Calculated properties

* gaseous TiCl3(NEtMe): PBE0-D3(BJ) closest Ti-Cl separation between the central atom and its ligands 2.189 angstrom, longest Ti-Cl bond length, centre to ligand 2.207 angstrom, Ti-N bond distance, center to ligand 1.823 angstrom, IAO charge on the central Ti 1.22 e, Bader charge of the central Ti atom 2.07 e
* gaseous TiCl4(NH3), name: amminetetrachlorotitanium: ωB97X-D3(BJ) minimum center–ligand bond length r(Ti–Cl) 2.189 angstrom, maximum centre-to-ligand Ti–Cl distance 2.204 angstrom, titanium–nitrogen distance 2.273 angstrom, narrowest Cl–Ti–Cl angle 98 °, largest chlorine–titanium–chlorine bond angle 118 °, smallest chlorine–titanium–nitrogen angle 82 °
* gaseous TiCl3(StBu), name: (tert-butanethiolato)trichlorotitanium: ωB97X-D3(BJ) minimum center–ligand bond length r(Ti–Cl) 2.163 angstrom, maximum centre-to-ligand Ti–Cl distance 2.180 angstrom, titanium–sulfur distance 2.212 angstrom, narrowest Cl–Ti–Cl angle 110 °, largest chlorine–titanium–chlorine bond angle 112 °, smallest chlorine–titanium–sulfur angle 103 °
* gaseous TiCl3(O2CH): PBE0-D3(BJ) closest Ti-Cl separation between the central atom and its ligands 2.169 angstrom, longest Ti-Cl bond length, centre to ligand 2.183 angstrom, closest Ti-O separation between the central atom and its ligands 2.014 angstrom, longest Ti-O bond length, centre to ligand 2.129 angstrom, IAO charge on the central Ti 1.30 e, Bader charge of the central Ti atom 2.16 e
* gaseous TiCl4(NH2Me): PBE0-D3(BJ) closest Ti-Cl separation between the central atom and its ligands 2.201 angstrom, longest Ti-Cl bond length, centre to ligand 2.215 angstrom, Ti-N bond distance, center to ligand 2.279 angstrom, IAO charge on the central Ti 1.22 e, Bader charge of the central Ti atom 2.11 e
* gaseous TiCl4(AsH3), name: (arsine)tetrachlorotitanium: ωB97X-D3(BJ) minimum center–ligand bond length r(Ti–Cl) 2.186 angstrom, maximum centre-to-ligand Ti–Cl distance 2.200 angstrom, titanium–arsenic distance 2.720 angstrom, smallest arsenic–titanium–chlorine angle 81 °, largest ∠As–Ti–Cl 180 °, narrowest Cl–Ti–Cl angle 99 °